PBEsol+DMFT predicts that YMnFeGe2 (I-4m2) (+0.75% biaxial strain in the (001) plane) has a max. long-lived d moment (PM state) of 2.385 μB and a highest instantaneous on-site magnetic moment of the d electrons of 2.851 μB.
PBEsol+DMFT predicts that La₃TiAl₂O₉ (P-3m1, No. 164) (+3% (11-20) biaxial strain) has a max. long-lived d moment (PM state) of 0.903 μB and a highest instantaneous on-site magnetic moment of the d electrons of 1.357 μB.